Simulation summary

DFT (r2SCAN) gives the (311) surface of monoclinic Y₂Zr₃Ru₂ (C2/c) a work function of 2.99 eV.
DFT (r2SCAN) predicts that the (210) surface of YRh2In (Fm-3m) has a work function of 3.50 eV.
r2SCAN+rVV10 gives the (110) surface of cubic inverse perovskite Sr₃SiO a work function of 1.91 eV.
DFT (r2SCAN) gives the (001) surface of monoclinic Sr₂Al (C2/m) a work function of 2.52 eV.
r2SCAN+rVV10 gives the (011̄1) surface of trigonal TcPt₂ (P3̄m1) a work function of 5.40 eV.
DFT (PBEsol) gives the (131̄) surface of monoclinic CoNi₂Si₆ (C2/c) (non-spin-polarized) a work function of 4.89 eV.
DFT (r2SCAN) predicts that the (105) surface of tetragonal Mn₃Co₄Ge (I4/mmm) has a work function of 4.18 eV.
DFT (r2SCAN) gives the (001) surface of Sc4SbSeBr4 (P2/m) a work function of 3.85 eV.